Computed values

[r2SCAN+rVV10] H-covered (0001) surface of InN, reaction NH3(g) + H* → NH2* + H2(g) (exchange with a surface group; the molecule's H atom bonds to the surface group's H atom, and the rest of the molecule stays on the surface) at a surface In atom, 75% H coverage of the top-layer atoms, lateral cell area 1.30 nm² (remark: the saddle covers only a later part of the step; the saddle may be that of another motion): Bader atomic charge Q(In) of the reacting atom in the transition-state structure = 1.57 e, Bader atomic charge Q(N) of the reacting atom in the transition-state structure = -1.25 e